Calculated properties

[r²SCAN+D3(BJ)] Bi2In2GaSbSe9 (Cm): effective mass of electrons = 0.19 m_0
[rMS-RPBEl] Mg₂SeI₂ (R-3m), 2D form, 3 layers thick: effective mass of electrons = 0.31 m_0